DFT results

Q: What does PBEsol give for MoFeP (Pnma, #62)?
A: The volume is 11.8 Å³ per atom.

Q: What does r2SCAN+rVV10 with HSE06 band edges give for orthorhombic PtO2(110) with a monoclinic Zn3Mo2O9(10-2) overlayer?
A: The valence offset (film less substrate) is -0.185 eV and the conduction offset (film less substrate) is 2.11 eV.

Task: estimate the r2SCAN+rVV10 with HSE06 band edges result for cubic CaO(100) with a tetragonal BaTiO3(110) overlayer.
Answer: valence offset (film less substrate) -1.22 eV and conduction offset (film less substrate) -3.25 eV

Task: estimate the r2SCAN result for Sr2PdO3 (Immm, #71).
Answer: magnetic moment 0.00 μB per atom

Q: What does r2SCAN+rVV10 with HSE06 band edges give for trigonal ZrSe2(0001) with a hexagonal InGaO3(10-12) overlayer, lattice match 2?
A: The valence offset (film less substrate) is -3.07 eV and the conduction offset (film less substrate) is -0.622 eV.

Q: What does r2SCAN+rVV10 with HSE06 band edges give for PdTe2/ML ZrS2 (remark: this method failed a lab check: a barrier's change between two contacts, against spectra)?
A: The electron barrier is 0.298 eV and the hole barrier is 1.69 eV.

Task: estimate the r2SCAN+rVV10 with HSE06 band edges result for PtTe/ML WSe2 (remark: this method failed a lab check: a barrier's change between two contacts, against spectra).
Answer: electron barrier 1.25 eV and hole barrier 0.499 eV

Q: What does r2SCAN+rVV10 give for a film of fcc Pt(110) on orthorhombic Pb3O4(100)?
A: The shortest distance across is 2.02 Å and the interface dipole is 0.307 eV.